Calculated properties

HSE06 predicts that Mg2CdS3 in Cmc21 has a formation energy of -1.31 eV atom⁻¹. r²SCAN gives Ba2O in P-3m1 a net magnetization of 0.00 μB per atom.